Calculated properties

CrMn2GaN in P4/mmm, P4/mmm order with 67% unlike pairs by SevenNet-l3i5 (machine-learned potential) → volume 10.9 Å³ per atom
GaV₂N in #194, -1% uniaxial deformation along [0001] by CHGNet 0.3.0 (machine-learned potential) → energy relative to the unstrained cell 0.517 meV/atom, uniaxial stress, positive in tension -1.325 GPa
Ti₃HfN₄ in #123 by SevenNet-0 (machine-learned potential) → volume 10.2 Å³ per atom
Ir₃TiO₈ in #12 by r2SCAN+rVV10 → density of states within about 0.4 eV of the Fermi level 0.406 states/eV per atom
GeSi₇ in #115, (001) plane strained biaxially by -1% by DFT (PBE) → calculated smallest direct gap 0.728 eV
CrCoS₂Br₂, sheet, biaxially strained in plane by +0.8% by PET-OMat-S (machine-learned potential) → energy relative to the unstrained cell 1.054 meV/atom, mean in-plane stress, positive in tension 0.776 N/m
SnAl in #156 by DFT (PBE) (remark: doubtful) → mean Fermi velocity 9.649 10⁵ m/s
CoFe in R-3m by PW91 (remark: doubtful: it includes the strain energy of another functional's geometry) → energy relative to the Cmmm structure 71.76 meV/atom
CuAl2-type RhZr₂ by DFT-LDA → density of states within about 0.2 eV of the Fermi level 1.381 states/eV per atom
Co₃Ag in #47 by DFT (PBEsol) → net magnetic moment 1.24 μB per atom
MoNbSe₄ in #187 by PBE+D3(BJ) → volume 20.4 Å³ per atom
TaSnSe4 in P-6m2 by rev-vdW-DF2 (remark: without LO-TO splitting) → highest zone-center phonon frequency 224 cm⁻¹